- Li2Mg3SnP4 in P-42m, tetragonal: r2SCAN magnetic moment 0.00 μB per atom
- LuBeAlO4 in Pnma: HSE06 theoretical least direct gap 6.66 eV